| Crystal | Space group | Case | Method | ⁶⁹Ga quadrupole coupling constant [MHz] | η_Q | net unpaired spin inside the atomic Voronoi polyhedron [electrons] | Atomic s spin population ρ_s (PAW sphere) [electrons] | Integrated p spin density inside the atomic PAW sphere [electrons] | d-orbital spin population in the atom's PAW sphere [electrons] |
|---|---|---|---|---|---|---|---|---|---|
| wurtzite GaN | P63mc | Fe on Ga's site next to Sn on Ga's site, charge +1, spin 5/2, about Cs symmetry, nucleus: Ga with 4 N at 1.94 to 1.95 Å, 3.17 Å from the atom with the most spin, mean of 2 alike | HSE06 | 3.47 | 0.84 | 0.009 | 0.002 | 0.004 | 0.004 |